Crystal	Case	Method	Remark	Result
amorphous carbon-doped silicon oxide (SiCOH) with a methyl/Si molar ratio of one third (represented by Si30C10O55H30)	reaction Si-O + HBr → Si-Br + H-O of one molecule with one Si-O bond, at one 1.62 Å bond picked for a low transition state, with the attacked Si bonded to 4 O, and the leaving O to 2 Si at an angle of 122° to the bond, at the transition state	r2SCAN+rVV10	the glass is a bond-switching model; the attacked bond doesn't fully break	separation between the Si under attack and the departing O 1.79 Å; distance between the attacked Si and the Br of the molecule 2.84 Å; separation of the migrating hydrogen from the molecule-derived bromine 1.88 Å; distance between the leaving O and the transferred H 1.06 Å
Al2SiO5 in the amorphous state	reaction Si-O + H2 → Si-H + H-O of one molecule with one Si-O bond, at one 1.57 Å bond picked for a low transition state, with the attacked Si bonded to 4 O, and the leaving O to 1 Si and 1 Al at an angle of 147° to the bond, at the transition state	r2SCAN+rVV10	a learned potential made the glass; other bonds change too; the highest of 2 saddles; the attacked bond doesn't fully break	separation between the Si under attack and the departing O 1.68 Å; distance between the attacked Si and the attacking H of the molecule 1.96 Å; interatomic distance between the reacting molecule's attacking H and the migrating H 2.61 Å; distance between the leaving O and the transferred H 1.02 Å